{"formula": "clean (111) facet of Cu", "case": "reaction C3H7O* → C3H6O + H* at a full inhibitor layer of isopropanol (bound by iPrOH → C3H7O* + ½ H2; 3.4 per nm²), supercell area of 1.48 nm²", "xc": "transition-state theory on optB88-vdW//r2SCAN+rVV10", "remark": "r2SCAN+rVV10 missed its lab check on layers' densities and losses", "Arrhenius activation energy Ea,f of the forward step, T = 250 °C [eV]": 1.01, "250 °C rate constant in the forward direction, as log10(k/s⁻¹)": 4.0, "log10 of the backward rate constant (s⁻¹) at 250 °C": 5.2, "Arrhenius desorption energy E_des of the gaseous product, T = 250 °C [eV]": 0.44, "log10 k_des (k_des in s⁻¹) for the gaseous product at 250 °C": 11.4}
{"formula": "clean (110) facet of W", "case": "reaction MoO2Br2 → MoO2Br* + Br* at a full inhibitor layer of butanethiol (bound by BuSH → C4H9S* + ½ H2; 6.1 per nm²), supercell area of 1.48 nm²", "xc": "r2SCAN+rVV10", "remark": "not checked against measurements; the inhibitors move aside, over an unknown barrier", "ΔEr for forming the adsorbed products from the non-interacting reactants [eV]": -1.04}
{"formula": "non-crystalline HfO2 with 6.7 surface OH groups per square nanometer", "case": "reaction O-H* + Hf(OiPr)4 → O-Hf(OiPr)3* + iPrOH (Hf(OiPr)4 = tetraisopropoxohafnium) at a full inhibitor layer of aniline (bound by aniline + OH* → C6H6N* + H2O; 4.2 per nm²), less one molecule per cell,, in-plane cell area 1.19 nm², pressure of the gas 10 Pa", "xc": "transition-state theory on r2SCAN+rVV10", "remark": "not checked against measurements; crowded by its periodic images; from a constrained structure, not a true saddle; one patch of a glass that a learned potential made; the true top may be higher; with estimated vibrations", "log10 of the prefactor of the reaction from the adsorbed state in s⁻¹ at 250 °C": 9.1, "log10 k_fwd (k_fwd in s⁻¹, adsorbed reactant) at 250 °C": 0.0}
{"formula": "bare TiN(100) surface", "case": "reaction Ru(tmm)(CO)3 → Ru(tmm)(CO)2* + CO* (Ru(tmm)(CO)3 = tricarbonyl(trimethylenemethane)ruthenium) at a full inhibitor layer of butylsilane (bound by SiH3(nBu) → SiC4H11* + ½ H2; 5.6 per nm²), less one molecule per cell,, in-plane cell area 1.78 nm², pressure of the gas 10 Pa", "xc": "transition-state theory on r2SCAN+rVV10", "remark": "not checked against measurements; an unconfirmed saddle; with estimated vibrations", "Arrhenius activation energy of the surface reaction starting from the adsorbed state at 250 °C [eV]": 1.87, "log10 of the prefactor of the reaction from the adsorbed state in s⁻¹ at 250 °C": 11.3, "log10 k_fwd (k_fwd in s⁻¹, adsorbed reactant) at 250 °C": -6.7, "log10 of the backward rate constant (s⁻¹) at 250 °C": 9.3, "log10 of forward reaction events per site per second at 250 °C, disregarding the reverse reaction": -16.2}
{"formula": "SiOCH model surface of methylated a-SiO2 (2.8 Si-CH3/nm², 1.4 OH/nm²)", "case": "bis(1-dimethylamino-2-propoxo)nickel adsorbed on a full inhibitor layer of (dimethylamino)trimethylsilane (bound by SiMe3(NMe2) + H* → SiC3H9* + C2H7N; 0.7 per nm²), supercell area of 1.45 nm²", "xc": "transition-state theory on ωB97M-V//r2SCAN+rVV10", "remark": "not checked against measurements; one patch of a glass that a learned potential made; the slab may have a lower form; with estimated vibrations", "Arrhenius parameter Ea of molecular desorption at 250 °C [eV]": 0.89, "log10(k_des/s⁻¹) for molecular desorption at 150 °C": 8.3, "log10(k_des/s⁻¹) for molecular desorption at 250 °C": 10.4, "log10(k_des/s⁻¹) for molecular desorption at 350 °C": 11.8}
{"formula": "clean (0001) facet of Ru", "case": "reaction Hf(MeCp)2Me(OMe) → C14H19HfO* + H* (by C-H scission; Hf(MeCp)2Me(OMe) = methoxo(methyl)bis(methylcyclopentadienyl)hafnium), in-plane cell area 1.01 nm², pressure of the gas 10 Pa", "xc": "transition-state theory on rev-vdW-DF2//r2SCAN+rVV10", "remark": "this method missed its lab check on sticking probabilities; crowded by its periodic images; other bonds change too", "log10 of the backward rate constant (s⁻¹) at 250 °C": 5.0, "log10 of the reactive sticking coefficient at 250 °C": 0.0}
{"formula": "wurtzite CoO(0001) with 5.7 bridging OH per nm² (a model of cobalt's native oxide)", "case": "reaction O-H* + HfCp(NMe2)3 → O-Hf(C5H5)(NMe2)2* + HNMe2 (HfCp(NMe2)3 = (cyclopentadienyl)tris(dimethylamido)hafnium), 1.40 nm² cell", "xc": "r2SCAN+rVV10", "length of the new Hf-O bond in the product [angstrom]": 1.90}